{"compound": "vacuum-separated HfO2 (110) slab containing 6 cation planes and constructed from the tetragonal structure (space group P42/nmc)", "system": "indexed with a = 3.6 Å, b = 3.6 Å, c = 5.2 Å, coverage of 4 H2O per 26 Å² on each surface", "method": "r2SCAN+rVV10", "remark": "not checked against measurements", "deviation of the cation interplanar spacing d_1,2 from its bulk value (planes indexed from the surface, averaged over the two film surfaces) [%]": 0.0, "deviation of the cation interplanar spacing d_2,3 from its bulk value (planes indexed from the surface, averaged over the two film surfaces) [%]": -0.3, "deviation of the cation interplanar spacing d_3,4 from its bulk value (planes indexed from the surface, averaged over the two film surfaces) [%]": 0.1}